{"compound": "wurtzite GaN", "space_group": "P63mc", "system": "Ca on Ga's site next to Mn on Ga's site, charge -1, spin 2, about Cs symmetry, nucleus: Ga with 4 N at 1.92 to 1.96 Å, 3.21 Å from the atom with the most spin, mean of 2 alike", "method": "HSE06", "remark": "the isotropic part lacks core polarization", "smallest-magnitude principal value of the ⁶⁹Ga hyperfine tensor [MHz]": 12.9, "gallium-69 hyperfine parameter along the principal axis of second-strongest coupling [MHz]": 13.8, "largest-magnitude principal value of the ⁶⁹Ga hyperfine tensor [MHz]": 16.3}